Within rev-vdW-DF2, WCl2 adsorbed on Si-terminated tetragonal WSi2(112) is found to have a shortest adsorbate-to-substrate W–Si bond distance of 2.48 Å, a shortest bond from adsorbate W to surface W of 3.18 Å, a shortest adsorbate-to-substrate Cl–Si bond distance of 2.22 Å and a length of the longest W-Cl bond within the adsorbed species of 2.65 Å.